Computed values

We ran DFT (PBEsol) on the Co_Fe defect in NaFeO₂ in C2/m (substitution level 1/8) (remark: doubtful) and found that its substitution energy is 0.46 eV.
When the W_Re defect (site 2 of 4) in MoRe₂Se₄ in P1 (substitution level 1/8) is calculated with r2SCAN meta-GGA, the substitution energy is 0.23 eV.
We ran r²SCAN+D3(BJ) on the Sb_W defect in ordered W₀.₅Mo₀.₅S₂ in P-6m2 (substitution level 1/4) and found that its substitution energy is 5.69 eV.
We ran r2SCAN meta-GGA on Mo substituting for Nb in HfNbC2 in R-3m (1 in 7) and found that its substitution energy is 1.49 eV.